First-principles data

Q: What does r2SCAN shifted to the HSE06 gap give for AgPbSbS3 in P21/c?
A: The zero-frequency electronic refractive index is 3.00, the high-frequency relative permittivity is 9.01, the optical constant n at 589 nm is 3.55, the static electronic birefringence is 0.135, the birefringence value (Δn) at λ = 589 nm is 0.241 and the energy at which direct absorption first reaches 1 per micrometre is 2.17 eV.